{"formula": "gaseous CoFCl(tmeda)", "case": "name: chlorofluoro(tetramethylethylenediamine)cobalt", "xc": "binary-encounter-Bethe (BEB) theory on Hartree-Fock orbitals with an ωB97M-V threshold", "remark": "not checked against measurements", "total electron-impact ionization cross section at 10 eV [Å²]": 0.0747, "total electron-impact ionization cross section at 12 eV [Å²]": 0.591, "total electron-impact ionization cross section at 15 eV [Å²]": 2.22, "total electron-impact ionization cross section at 20 eV [Å²]": 6.84, "total electron-impact ionization cross section at 30 eV [Å²]": 14.7, "total electron-impact ionization cross section at 50 eV [Å²]": 22.4}
{"formula": "gaseous C6H5Br", "case": "name: bromobenzene", "xc": "binary-encounter-Bethe (BEB) theory on G0W0 levels//ωB97X-D3(BJ)", "remark": "not checked against measurements", "total electron-impact ionization cross section at 10 eV [Å²]": 0.218, "total electron-impact ionization cross section at 12 eV [Å²]": 1.16, "total electron-impact ionization cross section at 15 eV [Å²]": 3.31, "total electron-impact ionization cross section at 20 eV [Å²]": 7.26, "total electron-impact ionization cross section at 30 eV [Å²]": 12.8, "total electron-impact ionization cross section at 50 eV [Å²]": 17.2}
{"formula": "gaseous Si(CH2Ph)(OMe)3", "case": "name: (benzyl)trimethoxysilane", "xc": "binary-encounter-Bethe (BEB) theory on G0W0 levels//ωB97X-D3(BJ)", "remark": "not checked against measurements", "total electron-impact ionization cross section at 10 eV [Å²]": 0.399, "total electron-impact ionization cross section at 12 eV [Å²]": 1.46, "total electron-impact ionization cross section at 15 eV [Å²]": 4.66, "total electron-impact ionization cross section at 20 eV [Å²]": 11.8, "total electron-impact ionization cross section at 30 eV [Å²]": 22.6, "total electron-impact ionization cross section at 50 eV [Å²]": 31.8}
{"formula": "gaseous TiClBr2", "case": "name: dibromochlorotitanium", "xc": "binary-encounter-Bethe (BEB) theory on G0W0 levels//ωB97X-D3(BJ)", "remark": "not checked against measurements", "total electron-impact ionization cross section at 10 eV [Å²]": 0.0139, "total electron-impact ionization cross section at 12 eV [Å²]": 0.373, "total electron-impact ionization cross section at 15 eV [Å²]": 2.94, "total electron-impact ionization cross section at 20 eV [Å²]": 6.87, "total electron-impact ionization cross section at 30 eV [Å²]": 11.5, "total electron-impact ionization cross section at 50 eV [Å²]": 14.8}
{"formula": "gaseous InH2(OEt)", "case": "name: ethoxodihydridoindium", "xc": "binary-encounter-Bethe (BEB) theory on Hartree-Fock orbitals with an ωB97M-V threshold", "remark": "not checked against measurements", "total electron-impact ionization cross section at 10 eV [Å²]": 0.0577, "total electron-impact ionization cross section at 12 eV [Å²]": 0.407, "total electron-impact ionization cross section at 15 eV [Å²]": 1.49}
{"formula": "gaseous ReBr4", "case": "name: rhenium tetrabromide", "xc": "binary-encounter-Bethe (BEB) theory on G0W0 levels//ωB97X-D3(BJ)", "remark": "not checked against measurements", "total electron-impact ionization cross section at 10 eV [Å²]": 0.283, "total electron-impact ionization cross section at 12 eV [Å²]": 1.38, "total electron-impact ionization cross section at 15 eV [Å²]": 5.25, "total electron-impact ionization cross section at 20 eV [Å²]": 11.1, "total electron-impact ionization cross section at 30 eV [Å²]": 17.9, "total electron-impact ionization cross section at 50 eV [Å²]": 22.4}
{"formula": "gaseous CF2CFCF2", "case": "name: pentafluoroallyl radical", "xc": "binary-encounter-Bethe (BEB) theory on G0W0 levels//ωB97X-D3(BJ)", "remark": "not checked against measurements", "total electron-impact ionization cross section at 10 eV [Å²]": 0.116, "total electron-impact ionization cross section at 12 eV [Å²]": 0.287, "total electron-impact ionization cross section at 15 eV [Å²]": 0.645, "total electron-impact ionization cross section at 20 eV [Å²]": 1.75, "total electron-impact ionization cross section at 30 eV [Å²]": 4.85, "total electron-impact ionization cross section at 50 eV [Å²]": 8.44}
{"formula": "gaseous SnCl2(PMe3)", "case": "name: dichloro(trimethylphosphine)tin", "xc": "binary-encounter-Bethe (BEB) theory on G0W0 levels//ωB97X-D3(BJ)", "remark": "not checked against measurements", "total electron-impact ionization cross section at 10 eV [Å²]": 0.426, "total electron-impact ionization cross section at 12 eV [Å²]": 1.91, "total electron-impact ionization cross section at 15 eV [Å²]": 5.24, "total electron-impact ionization cross section at 20 eV [Å²]": 11.3, "total electron-impact ionization cross section at 30 eV [Å²]": 19.2, "total electron-impact ionization cross section at 50 eV [Å²]": 24.7}
{"formula": "gaseous ReOBr", "case": "name: bromooxorhenium", "xc": "binary-encounter-Bethe (BEB) theory on G0W0 levels//ωB97X-D3(BJ)", "remark": "not checked against measurements", "total electron-impact ionization cross section at 10 eV [Å²]": 0.282, "total electron-impact ionization cross section at 12 eV [Å²]": 0.926, "total electron-impact ionization cross section at 15 eV [Å²]": 2.57, "total electron-impact ionization cross section at 20 eV [Å²]": 5.30, "total electron-impact ionization cross section at 30 eV [Å²]": 8.57, "total electron-impact ionization cross section at 50 eV [Å²]": 11.0}
{"formula": "gaseous BBr3(NHMe2)", "case": "name: tribromo(dimethylamine)boron", "xc": "binary-encounter-Bethe (BEB) theory on G0W0 levels//ωB97X-D3(BJ)", "remark": "not checked against measurements", "total electron-impact ionization cross section at 10 eV [Å²]": 0.138, "total electron-impact ionization cross section at 12 eV [Å²]": 1.88, "total electron-impact ionization cross section at 15 eV [Å²]": 5.23, "total electron-impact ionization cross section at 20 eV [Å²]": 10.8, "total electron-impact ionization cross section at 30 eV [Å²]": 18.0, "total electron-impact ionization cross section at 50 eV [Å²]": 23.2}
{"formula": "gaseous PPhCl2", "case": "name: dichloro(phenyl)phosphine", "xc": "binary-encounter-Bethe (BEB) theory on Hartree-Fock orbitals with an ωB97M-V threshold", "remark": "not checked against measurements", "total electron-impact ionization cross section at 10 eV [Å²]": 0.181, "total electron-impact ionization cross section at 12 eV [Å²]": 1.18}
{"formula": "gaseous PMe2(iPr)", "case": "name: isopropyldimethylphosphine", "xc": "binary-encounter-Bethe (BEB) theory on G0W0 levels//ωB97X-D3(BJ)", "remark": "not checked against measurements", "total electron-impact ionization cross section at 10 eV [Å²]": 0.372, "total electron-impact ionization cross section at 12 eV [Å²]": 1.05, "total electron-impact ionization cross section at 15 eV [Å²]": 3.02, "total electron-impact ionization cross section at 20 eV [Å²]": 7.61, "total electron-impact ionization cross section at 30 eV [Å²]": 14.0, "total electron-impact ionization cross section at 50 eV [Å²]": 18.8}
{"formula": "gaseous MoCl3Br2", "case": "name: dibromotrichloromolybdenum", "xc": "binary-encounter-Bethe (BEB) theory on Hartree-Fock orbitals with an ωB97M-V threshold", "remark": "not checked against measurements; its ionization threshold is unsure", "total electron-impact ionization cross section at 10 eV [Å²]": 0.0412}
{"formula": "gaseous Mo(NtBu)Br", "case": "name: bromo(tert-butylimido)molybdenum", "xc": "binary-encounter-Bethe (BEB) theory on G0W0 levels//ωB97X-D3(BJ)", "remark": "not checked against measurements", "total electron-impact ionization cross section at 10 eV [Å²]": 0.388, "total electron-impact ionization cross section at 12 eV [Å²]": 1.80, "total electron-impact ionization cross section at 15 eV [Å²]": 4.82, "total electron-impact ionization cross section at 20 eV [Å²]": 10.3, "total electron-impact ionization cross section at 30 eV [Å²]": 17.5, "total electron-impact ionization cross section at 50 eV [Å²]": 22.9}
{"formula": "gaseous CuO", "case": "name: copper monoxide", "xc": "binary-encounter-Bethe (BEB) theory on Hartree-Fock orbitals with an ωB97M-V threshold", "remark": "not checked against measurements", "total electron-impact ionization cross section at 10 eV [Å²]": 0.0305}
{"formula": "gaseous Al(OEt)2", "case": "name: diethoxoaluminium", "xc": "binary-encounter-Bethe (BEB) theory on G0W0 levels//ωB97X-D3(BJ)", "remark": "not checked against measurements", "total electron-impact ionization cross section at 10 eV [Å²]": 0.231, "total electron-impact ionization cross section at 12 eV [Å²]": 0.874, "total electron-impact ionization cross section at 15 eV [Å²]": 2.61, "total electron-impact ionization cross section at 20 eV [Å²]": 6.58, "total electron-impact ionization cross section at 30 eV [Å²]": 12.4, "total electron-impact ionization cross section at 50 eV [Å²]": 17.2}
{"formula": "gaseous CuCp(PF3)", "case": "name: (cyclopentadienyl)(trifluorophosphine)copper", "xc": "binary-encounter-Bethe (BEB) theory on G0W0 levels//ωB97X-D3(BJ)", "remark": "not checked against measurements", "total electron-impact ionization cross section at 10 eV [Å²]": 0.587, "total electron-impact ionization cross section at 12 eV [Å²]": 1.35, "total electron-impact ionization cross section at 15 eV [Å²]": 2.99, "total electron-impact ionization cross section at 20 eV [Å²]": 6.38, "total electron-impact ionization cross section at 30 eV [Å²]": 12.5, "total electron-impact ionization cross section at 50 eV [Å²]": 18.4}
{"formula": "gaseous ZnCl(NEtMe)", "case": "name: chloro(ethylmethylamido)zinc", "xc": "binary-encounter-Bethe (BEB) theory on G0W0 levels//ωB97X-D3(BJ)", "remark": "not checked against measurements", "total electron-impact ionization cross section at 10 eV [Å²]": 0.285, "total electron-impact ionization cross section at 12 eV [Å²]": 0.739, "total electron-impact ionization cross section at 15 eV [Å²]": 2.50, "total electron-impact ionization cross section at 20 eV [Å²]": 6.17, "total electron-impact ionization cross section at 30 eV [Å²]": 11.6, "total electron-impact ionization cross section at 50 eV [Å²]": 16.2}
{"formula": "gaseous RuMeCl", "case": "name: chloro(methyl)ruthenium", "xc": "binary-encounter-Bethe (BEB) theory on G0W0 levels//ωB97X-D3(BJ)", "remark": "not checked against measurements; a ground state's spin is unsure", "total electron-impact ionization cross section at 10 eV [Å²]": 0.0970, "total electron-impact ionization cross section at 12 eV [Å²]": 0.804, "total electron-impact ionization cross section at 15 eV [Å²]": 2.64, "total electron-impact ionization cross section at 20 eV [Å²]": 5.71, "total electron-impact ionization cross section at 30 eV [Å²]": 9.58, "total electron-impact ionization cross section at 50 eV [Å²]": 12.4}
{"formula": "gaseous Se(NMe2)(OH)", "case": "name: (dimethylamido)(hydroxo)selenium", "xc": "binary-encounter-Bethe (BEB) theory on G0W0 levels//ωB97X-D3(BJ)", "remark": "not checked against measurements", "total electron-impact ionization cross section at 10 eV [Å²]": 0.347, "total electron-impact ionization cross section at 12 eV [Å²]": 1.08, "total electron-impact ionization cross section at 15 eV [Å²]": 2.51, "total electron-impact ionization cross section at 20 eV [Å²]": 5.62, "total electron-impact ionization cross section at 30 eV [Å²]": 10.2, "total electron-impact ionization cross section at 50 eV [Å²]": 13.9}
{"formula": "gaseous CH3CO", "case": "name: acetyl radical", "xc": "binary-encounter-Bethe (BEB) theory on G0W0 levels//ωB97X-D3(BJ)", "remark": "not checked against measurements", "total electron-impact ionization cross section at 10 eV [Å²]": 0.100, "total electron-impact ionization cross section at 12 eV [Å²]": 0.239, "total electron-impact ionization cross section at 15 eV [Å²]": 0.518, "total electron-impact ionization cross section at 20 eV [Å²]": 1.67, "total electron-impact ionization cross section at 30 eV [Å²]": 3.69, "total electron-impact ionization cross section at 50 eV [Å²]": 5.57}
{"formula": "gaseous WCl5(NCMe)", "case": "name: (acetonitrile)pentachlorotungsten", "xc": "binary-encounter-Bethe (BEB) theory on G0W0 levels//ωB97X-D3(BJ)", "remark": "not checked against measurements", "total electron-impact ionization cross section at 10 eV [Å²]": 0.176, "total electron-impact ionization cross section at 12 eV [Å²]": 1.33, "total electron-impact ionization cross section at 15 eV [Å²]": 5.28, "total electron-impact ionization cross section at 20 eV [Å²]": 12.4, "total electron-impact ionization cross section at 30 eV [Å²]": 21.7, "total electron-impact ionization cross section at 50 eV [Å²]": 28.8}
{"formula": "gaseous TiCl3(NEtMe)", "case": "name: trichloro(ethylmethylamido)titanium", "xc": "binary-encounter-Bethe (BEB) theory on G0W0 levels//ωB97X-D3(BJ)", "remark": "not checked against measurements", "total electron-impact ionization cross section at 10 eV [Å²]": 0.0326, "total electron-impact ionization cross section at 12 eV [Å²]": 0.430, "total electron-impact ionization cross section at 15 eV [Å²]": 3.32, "total electron-impact ionization cross section at 20 eV [Å²]": 9.06, "total electron-impact ionization cross section at 30 eV [Å²]": 17.0, "total electron-impact ionization cross section at 50 eV [Å²]": 23.4}
{"formula": "gaseous Zr(SiH3)4", "case": "name: tetrakis(silyl)zirconium", "xc": "binary-encounter-Bethe (BEB) theory on G0W0 levels//ωB97X-D3(BJ)", "remark": "not checked against measurements", "total electron-impact ionization cross section at 10 eV [Å²]": 0.480, "total electron-impact ionization cross section at 12 eV [Å²]": 2.06, "total electron-impact ionization cross section at 15 eV [Å²]": 6.49, "total electron-impact ionization cross section at 20 eV [Å²]": 13.2, "total electron-impact ionization cross section at 30 eV [Å²]": 21.1, "total electron-impact ionization cross section at 50 eV [Å²]": 25.2}
{"formula": "gaseous GeH2I2", "case": "name: diiodogermane", "xc": "binary-encounter-Bethe (BEB) theory on G0W0 levels//ωB97X-D3(BJ)", "remark": "not checked against measurements", "total electron-impact ionization cross section at 10 eV [Å²]": 0.0536, "total electron-impact ionization cross section at 12 eV [Å²]": 1.61, "total electron-impact ionization cross section at 15 eV [Å²]": 4.62, "total electron-impact ionization cross section at 20 eV [Å²]": 8.62, "total electron-impact ionization cross section at 30 eV [Å²]": 13.2, "total electron-impact ionization cross section at 50 eV [Å²]": 15.5}
{"formula": "gaseous acnac", "case": "name: the neutral radical of the 4-methylamino-3-penten-2-onato ligand", "xc": "binary-encounter-Bethe (BEB) theory on G0W0 levels//ωB97X-D3(BJ)", "remark": "not checked against measurements", "total electron-impact ionization cross section at 10 eV [Å²]": 0.104, "total electron-impact ionization cross section at 12 eV [Å²]": 0.702, "total electron-impact ionization cross section at 15 eV [Å²]": 2.13, "total electron-impact ionization cross section at 20 eV [Å²]": 6.13, "total electron-impact ionization cross section at 30 eV [Å²]": 12.3, "total electron-impact ionization cross section at 50 eV [Å²]": 17.6}
{"formula": "gaseous AlF2", "case": "name: aluminium difluoride", "xc": "binary-encounter-Bethe (BEB) theory on G0W0 levels//ωB97X-D3(BJ)", "remark": "not checked against measurements", "total electron-impact ionization cross section at 10 eV [Å²]": 0.0190, "total electron-impact ionization cross section at 12 eV [Å²]": 0.196, "total electron-impact ionization cross section at 15 eV [Å²]": 0.433, "total electron-impact ionization cross section at 20 eV [Å²]": 1.35, "total electron-impact ionization cross section at 30 eV [Å²]": 2.87, "total electron-impact ionization cross section at 50 eV [Å²]": 4.30}
{"formula": "gaseous Ni(C2H4)(CO)3", "case": "name: tricarbonyl(ethylene)nickel", "xc": "binary-encounter-Bethe (BEB) theory on Hartree-Fock orbitals with an ωB97M-V threshold", "remark": "not checked against measurements; its ionization threshold is unsure", "total electron-impact ionization cross section at 10 eV [Å²]": 0.210, "total electron-impact ionization cross section at 12 eV [Å²]": 0.564}
{"formula": "gaseous Ti(SH)4", "case": "name: tetrakis(sulfanyl)titanium", "xc": "binary-encounter-Bethe (BEB) theory on G0W0 levels//ωB97X-D3(BJ)", "remark": "not checked against measurements", "total electron-impact ionization cross section at 10 eV [Å²]": 0.0154, "total electron-impact ionization cross section at 12 eV [Å²]": 1.43, "total electron-impact ionization cross section at 15 eV [Å²]": 4.69, "total electron-impact ionization cross section at 20 eV [Å²]": 9.86, "total electron-impact ionization cross section at 30 eV [Å²]": 16.2, "total electron-impact ionization cross section at 50 eV [Å²]": 20.4}
{"formula": "gaseous ZrCl3(NEt2)", "case": "name: trichloro(diethylamido)zirconium", "xc": "binary-encounter-Bethe (BEB) theory on G0W0 levels//ωB97X-D3(BJ)", "remark": "not checked against measurements", "total electron-impact ionization cross section at 10 eV [Å²]": 0.0745, "total electron-impact ionization cross section at 12 eV [Å²]": 0.515, "total electron-impact ionization cross section at 15 eV [Å²]": 3.81, "total electron-impact ionization cross section at 20 eV [Å²]": 10.5, "total electron-impact ionization cross section at 30 eV [Å²]": 19.6, "total electron-impact ionization cross section at 50 eV [Å²]": 26.9}
{"formula": "gaseous GeH2(OMe)", "case": "name: dihydrido(methoxo)germanium", "xc": "binary-encounter-Bethe (BEB) theory on G0W0 levels//ωB97X-D3(BJ)", "remark": "not checked against measurements", "total electron-impact ionization cross section at 10 eV [Å²]": 0.182, "total electron-impact ionization cross section at 12 eV [Å²]": 0.528, "total electron-impact ionization cross section at 15 eV [Å²]": 1.53, "total electron-impact ionization cross section at 20 eV [Å²]": 3.60, "total electron-impact ionization cross section at 30 eV [Å²]": 6.53, "total electron-impact ionization cross section at 50 eV [Å²]": 8.79}
{"formula": "gaseous Te(vinyl)Cl", "case": "name: chloro(vinyl)tellurium", "xc": "binary-encounter-Bethe (BEB) theory on G0W0 levels//ωB97X-D3(BJ)", "remark": "not checked against measurements", "total electron-impact ionization cross section at 10 eV [Å²]": 0.575, "total electron-impact ionization cross section at 12 eV [Å²]": 1.37, "total electron-impact ionization cross section at 15 eV [Å²]": 3.44, "total electron-impact ionization cross section at 20 eV [Å²]": 6.74, "total electron-impact ionization cross section at 30 eV [Å²]": 11.0, "total electron-impact ionization cross section at 50 eV [Å²]": 13.9}